AuAg₂F₈ (C2/m) / r2SCAN / unscreened free-electron (Drude) plasma energy 2.09 eV / minimum unscreened plasma energy over polarizations 0.91 eV / lowest-energy plasmon 3.05 eV / extent of the optically clear region above the plasmon energy 2.12 eV / localized surface plasmon resonance quality factor −ε_1/ε_2 at 633 nm 0.29 / percentage of solar radiation absorbed by an opaque slab 56 %
Sc₂SiSb (Cmcm) / r2SCAN / unscreened free-electron (Drude) plasma energy 2.54 eV / minimum unscreened plasma energy over polarizations 1.75 eV / lowest-energy plasmon 15.99 eV / percentage of solar radiation absorbed by an opaque slab 52 % / luminous transmittance of a 10 nm thick film 26 % / energy width ΔE of the hyperbolic window 0.00 eV
SnAu₂Sr₃ (P4/mmm) / r2SCAN / unscreened free-electron (Drude) plasma energy 5.00 eV / minimum unscreened plasma energy over polarizations 3.73 eV / lowest-energy plasmon 10.80 eV / localized surface plasmon resonance quality factor −ε_1/ε_2 at 633 nm 0.73 / percentage of solar radiation absorbed by an opaque slab 37 % / luminous transmittance of a 10 nm thick film 48 %
Pt₅Ge₂ (C2/c) / r2SCAN / unscreened free-electron (Drude) plasma energy 3.43 eV / minimum unscreened plasma energy over polarizations 3.12 eV / lowest-energy plasmon 22.11 eV / localized surface plasmon resonance quality factor −ε_1/ε_2 at 633 nm 0.14 / percentage of solar radiation absorbed by an opaque slab 38 % / luminous transmittance of a 10 nm thick film 22 %